Computed values

| Compound | Space group | Functional | Remark | Atomic volume [Å³ per atom] |
|---|---|---|---|---|
| Mn4PtPd2Ni3 | P4mm | HSE06 hybrid DFT | doubtful: it relaxed to a cell whose proportions differ from the given one's by over 8% | 14.1 |
| BaPb5 | P6/mmm | HISS | - | 33.0 |